Calculated properties

Crystal; Space group; System; Method; Volume [Å³ per atom]
AgCoF4; Cmmm; -; PBEsol; 13
SrMgGe4; P6/mmm; -; vdW-DF-cx; 22
Mg2TaN3; C2/c; -; PBEsol; 12
BaCuZnGe2; I-4m2; -; HSE06; 21
Hf2ZnC; Cmcm; -; r2SCAN; 16
Sr4Au3Sb; I4/mmm; (001)-plane biaxial strain: +2%; HSE06; 31
CrTi2HfC2N2; Cm; ordered Cm structure with 54% unlike-atom pairs; PET-OMat-S (machine-learned potential); 10
Zr2Pt2S3Se5; Pm; -; r2SCAN+rVV10; 22